Calculated properties

CHF2* dissociation to CF2* + H* at the (211) surface of iridium; r2SCAN+rVV10//rev-vdW-DF2 (remark: the same calculation in rev-vdW-DF2 missed its lab check; the saddle is mainly another motion than the bond's breaking); activation energy from the adsorbed reactant 0.25 eV
GaN(10-10) with each topmost Ga capped by one OH and each topmost N by one H, etch step *Ga + *OH + HCl(g) → *Ga-Cl + H2O(g) (HCl turning OH into H2O), 0.99 nm² supercell; r2SCAN+rVV10; product Ga-Cl bond length (new bond) 2.20 Å
EtSH adsorbed on TiN(111), with a full layer of O in the places of the next N, and H on one O in three, molecular adsorption, coverage 1.08 nm⁻²; vdW-DF2 (remark: not checked against measurements; an idealized termination); E_ads (negative for stable adsorption) -0.59 eV
O interstitial near the SiO2/Si3N4 interface, d = 2.9 Å from interface 1 into a-Si3N4, bonding: 2 Si (q = +1), 2 Si (q = -2); HSE06 (remark: one site in one model; includes a wider rearrangement of the stack; this method missed its lab check); (0/-2) charge transition level above the a-Si3N4 VBM 3.00 eV; separation between the amorphous Si3N4 conduction-band edge and the 0/-2 trap level, EC − Et 1.44 eV; (0/-2) charge transition level above the a-SiO2 VBM 5.42 eV; separation between the amorphous SiO2 conduction-band edge and the 0/-2 trap level, EC − Et 2.05 eV
zinc-blende AlAs [F-43m], vacancy of As, in its lowest form at each charge; r2SCAN (remark: not checked against measurements); isotropic elastic dipole in charge state +1 with the Fermi level at the VBM (positive for lattice expansion) -5.2 eV
Si-terminated MnP-type RhSi(011) with Mg substituted for one Rh atom 0.5 Å below the surface, unit cell with b < a < c, Mg leaves the site during geometry optimization; BEEF-vdW on rescaled rev-vdW-DF2 geometries (remark: the same calculation in rev-vdW-DF2 missed its lab check on pure metals); ΔE_sub (Mg from Mg(s), Rh to Rh(s)) 1.29 eV; E_segr from a like site at 3.3 Å depth to this site (negative if exothermic) -0.46 eV
interstitial oxygen in amorphous indium gallium zinc oxide (In:Ga:Zn = 1:1:4), at a site where it rests at charge 0 as a peroxide ion, with O bonded to Zn at 2.00 Å, In at 2.23 Å, and O bonded to Zn at 1.97 Å, Zn at 1.98 Å, Fermi level at the conduction band minimum, against ½O2; HSE06 (remark: a learned potential made the glass; not checked against measurements, and a related check on crystals missed; one site in one model; includes a lasting rearrangement of the glass); E^f (q = -2) -1.26 eV
additional O atom in a-Ir45Ta55, not ZPE-corrected, mean across cells; r2SCAN (remark: not checked against measurements; a site's energy may be too low, if the glass itself settled; a learned potential made the glass); solution energy per atom at the most stable site relative to triplet O2 gas -3.72 eV
gaseous AsF4⁺, singlet, cation of: arsenic tetrafluoride; ωB97X-D3(BJ); center-to-ligand As-F separation 1.633 Å; smallest F–As–F bond angle 109 degrees; largest F–As–F bond angle 110 degrees
a-InGaZnO (In:Ga:Zn = 10:1:1), In atom (bonded to 5 O; 3.60 Å from the defect) at an O vacancy (charge 0; the missing O was bonded to 3 In; nearest metals In at 1.4 Å, In at 2.1 Å, In at 2.2 Å, In at 3.2 Å and In at 3.6 Å); HSE06 on r2SCAN geometries (remark: such values missed their lab check, which had only other elements; a learned potential made the glass); indium-115 quadrupolar coupling C_Q -270 MHz
diamond-cubic Ge, Li substitutional, charge state -3, Li relaxed off-center, resembling an interstitial–vacancy pair, free-carrier scattering neglected; HSE06 (partly with r2SCAN force constants) + T-matrix and Boltzmann transport (remark: the same calculation in r2SCAN missed its lab check on dopants that give free carriers; rough, as its electronic state depends on the k-points; rough, as an atom is too loosely held to be harmonic); critical defect concentration for a 10% drop in κL at 300 K 3.2e+18 cm⁻³; critical defect concentration for a 50% drop in κL at 300 K 4.8e+19 cm⁻³
gaseous BBr3⁺, doublet, cation of: boron tribromide; ωB97X-D3(BJ); harmonic vibrational frequency of mode 1 of 6 (ascending order) 139 cm^-1; harmonic vibrational frequency of mode 2 of 6 (ascending order) 154 cm^-1; harmonic vibrational frequency of mode 3 of 6 (ascending order) 297 cm^-1; harmonic vibrational frequency of mode 4 of 6 (ascending order) 329 cm^-1; harmonic vibrational frequency of mode 5 of 6 (ascending order) 619 cm^-1; harmonic vibrational frequency of mode 6 of 6 (ascending order) 1016 cm^-1
CH2NC adsorbed on Cu(111); RPBE//rev-vdW-DF2 (remark: the same calculation in rev-vdW-DF2 missed its lab check); E_f [CH4(g)/NH3(g)/H2(g) reference] 4.90 eV
sublimation Cu3(C5HF6N2)3(s) → Cu3(C5HF6N2)3(g) (C5HF6N2 has SMILES FC(F)(F)c1cc(C(F)(F)F)[n-]n1), molecular crystal, space group P-1, Z = 2 in the primitive cell; PBE0-D4//rev-vdW-DF2 (remark: the same calculation in rev-vdW-DF2 missed its lab check on differences between like compounds); electronic energy change on sublimation (no vibrational terms) 147.6 kJ mol⁻¹; solid-to-gas enthalpy change at 298 K 142.7 kJ mol⁻¹; van der Waals (D4) contribution to the static-lattice sublimation energy 175.3 kJ mol⁻¹
cubic Al3Sc [Pm-3m], APB on (111), displacement vector 1/2[1-10]; RPBE on r2SCAN geometries (remark: the same calculation in r2SCAN missed its lab check); fault energy per unit area 487 mJ/m²
bare W(110), reaction HfI4 → HfI3* + I* at a full inhibitor layer of acetic acid (bound by AcOH → C2H3O2* + ½ H2; 7.4 per nm²), 1.48 nm² cell, gas at 10 Pa; transition-state theory on optB88-vdW//r2SCAN+rVV10 (remark: not checked against measurements; from a constrained structure, not a true saddle; with estimated vibrations); Arrhenius parameter Ea for the rate constant from the adsorbed state at 250 °C 4.48 eV; log10(k/s⁻¹) from the adsorbed state at 250 °C -31.1; log10 of the reactive sticking coefficient at 250 °C -43.8
gas-phase dissociation GeCl2(OEt)⁻ → GeCl(OEt)⁻ + Cl; ωB97M-V//ωB97X-D3(BJ) (remark: not checked against measurements); dissociation energy at 0 K 4.58 eV
FeSi-type AuBe, r2SCAN-optimized geometry; LAK; ⟨vF⟩ 7.91 ×10⁵ m/s
boron-doped wurtzite Al0.75Sc0.25N (2.08% of cation sites), relaxed lattice parameters and positions (zero stress), one Al35Sc12BN48 SQS, no configurational averaging; LDA; c-axis longitudinal speed of sound under open-circuit conditions 9.11 km/s
gas-phase dissociative electron attachment e⁻ + MoCl3(OEt) → MoCl3 + OEt⁻; r2SCAN-D4//ωB97X-D3(BJ) (remark: not checked against measurements); thermodynamic threshold (T = 0 K) 1.85 eV
Al(C2H5)3Cl adsorbed on Al/Co-terminated CoAl(110); RPBE//rev-vdW-DF2 (remark: the same calculation in rev-vdW-DF2 missed its lab check); formation energy referenced to solid Al and gas-phase CH4, HCl and H2 4.53 eV
layered hexagonal (held flat) Ga0.75Sc0.25N with Y on 2.08% of the cation sites, stress-free, one quasi-random Ga35Sc12YN48 cell; r2SCAN (remark: not checked against measurements); energy above the wurtzite phase 268.4 meV per formula unit
Si–H bond cleavage by H2O in the SiH2(GeH3)–H cluster model of SiGe in aqueous solution, neat H₂O, direct path not via an adduct, 3 added explicit H₂O; ωB97M-V/SMD//B3LYP-D4 (remark: this method missed its lab check); electronic energy of the reactant complex relative to the isolated reactants -17.1 kJ mol⁻¹; electronic energy of the transition state relative to the separated reactants (Si-O forms, Si-H breaks and 4 H transfers) 90.6 kJ/mol; electronic energy of the product complex relative to the isolated reactants -54.7 kJ mol⁻¹
gaseous RuCl2Br, name: bromodichlororuthenium; ωB97X-D3(BJ); ZPVE 0.087 eV